DFT results

Compound & Symmetry & Case & Method & Substitutional energy [eV] \\
\hline
Ba3LaTi4O12 & P4/mmm & Cs incorporated on the Ba sublattice (site 2 of 3), 1-in-6 replacement & r2SCAN & 3.59 \\